compound	functional	ΔE_seg (bulk reference) [eV]	change in electron barrier height (ΔΦB,n) [eV]
Sb_Si at the a-Co₀.₅₀Si₀.₅₀/Si contact (sample 2, plane 1, site 1, neighbours: 1 Co, 3 Si)	HSE06 + spin-orbit coupling	-1.16	-0.230
B in a void on the film side of the a-Hf₀.₅₀Si₀.₅₀/Si interface (sample 3, site 2, coordinated by 3 Hf and 5 Si)	HSE06 (VASP, unrelaxed, k points: 4, spin orbit: False)	-1.04	-0.009